Simulation summary

Calculations on Ti3V2Si3 [P6_3/mcm, No. 193] with PBEsol, Reuss's bound at 300 K yield a Reuss bulk modulus at 300 K by PBEsol of 166.7 GPa.